gas-phase silylation reaction WCl$_5$ + Si$_2$H$_6$ → W(SiH$_3$)Cl$_4$ + SiH$_3$Cl / transition-state theory with Eckart tunneling on r2SCAN-D4//ωB97X-D3(BJ) (remark: not checked against measurements; strong spin-orbit coupling is left out) / log10 of the rate constant in cm³ molecule⁻¹ s⁻¹ (100 °C, high-pressure limit) -28.9 / log10 of the rate constant in cm³ molecule⁻¹ s⁻¹ (200 °C, high-pressure limit) -25.9 / log10 of the rate constant in cm³ molecule⁻¹ s⁻¹ (300 °C, high-pressure limit) -23.9 / log10 of the rate constant in cm³ molecule⁻¹ s⁻¹ (400 °C, high-pressure limit) -22.5
Ru(0001) (clean surface), reaction HfCl4 → HfCl3* + Cl* at a full inhibitor layer of 1-hexyne (bound by BuCCH → C6H9* + ½ H2; 6.3 per nm²), less one molecule per cell,, 1.57 nm² cell, gas at 10 Pa / transition-state theory on r2SCAN+rVV10 (remark: not checked against measurements; from a constrained structure, not a true saddle; the top may be a constrained point on the way into the layer; with estimated vibrations) / Arrhenius activation energy of the reaction from the adsorbed state (250 °C) 1.11 eV / log10 of the prefactor of the reaction from the adsorbed state in s⁻¹ (250 °C) 12.0 / log10 of the rate constant of the reaction from the adsorbed state in s⁻¹ (250 °C) 1.3 / log10 of the reverse rate constant in s⁻¹ (250 °C) 12.3 / log10 of the forward rate per site in s⁻¹, ignoring the reverse reaction (250 °C) -8.5
Pca2_1 Hf$_{0.5}$Zr$_{0.5}$O$_2$:(Al,Gd) with 6.25% Al and 6.25% Gd on the cation sublattice and 3.12% charge-compensating V_O on the O sublattice, stress-free, one quasi-random Hf14Zr14Al2Gd2O62 cell, single domain, axis 1 the long one and 3 along the polarization as counted from fluorite / r2SCAN+rVV10 (remark: not checked against measurements; uncertain, as one strain is very soft) / piezoelectric constant d31 6.4 pm/V / piezoelectric constant d32 -4.8 pm/V / piezoelectric constant d15 -3.6 pm/V / piezoelectric constant d24 28.7 pm/V
SiO$_2$/4H-SiC stack with (0001) and (000-1) interfaces, added C atom (bonded to 1 C at 1.36 Å and 2 Si at 1.78 Å; 6.1 Å into the 4H-SiC from the interface at the C face (000-1) of 4H-SiC) at interstitial C (charge 0; spin moment 2 μB; 6.1 Å into the 4H-SiC from the interface at the C face (000-1) of 4H-SiC) in a stack / HSE06 ΔSCF (remark: atoms' shifts narrowly missed their lab check; one small model of the interface; the mean of any spin-split line) / core-level C 1s binding-energy shift (relative to the mean line inside the 4H-SiC without the defect) -0.34 eV